the N-decorated V_O near the interface of SiO2 on the polar faces of 4H-polytype SiC (in a-SiO2 0.9 Å from interface 1, the Si-face 4H-SiC(0001)/a-SiO2 interface) was studied in r²SCAN (remark: one site in one model; not checked against measurements), where its passivation reaction energy (negative if exothermic) exchanging atoms with N2 molecules (Fermi level at mid-gap of 4H-SiC) equals -1.01 eV and its passivation reaction energy (negative if exothermic) from NH3, releasing 3/2 H2 (Fermi level at mid-gap of 4H-SiC) equals -0.02 eV.
Within r²SCAN, a missing As atom with added N near the Al2O3-on-As-terminated-GaAs(001) interface (top interface Al2O3/GaAs(001) with As termination, no. 1, 0.7 Å on the GaAs side) (remark: one site in one model; includes a wider rearrangement of the stack; the defect moves or rebonds away from this site; not checked against measurements) is found to have a passivation reaction energy (negative if exothermic) exchanging atoms with N2 molecules (Fermi level at mid-gap of GaAs) of -1.74 eV and a passivation reaction energy (negative if exothermic) from NH3, releasing 3/2 H2 (Fermi level at mid-gap of GaAs) of -0.75 eV.
N-decorated O vacancy near the interface of amorphous HfO2 on amorphous SiO2 (depth in a-HfO2 = 2.7 Å, relative to interface 1) was studied in r²SCAN (remark: one site in one model; includes a wider rearrangement of the stack; a lower structure may be missing; not checked against measurements), where its passivation reaction energy (negative if exothermic) exchanging atoms with N2 molecules (Fermi level at mid-gap of amorphous HfO2) equals 0.15 eV and its passivation reaction energy (negative if exothermic) from NH3, releasing 3/2 H2 (Fermi level at mid-gap of amorphous HfO2) equals 1.14 eV.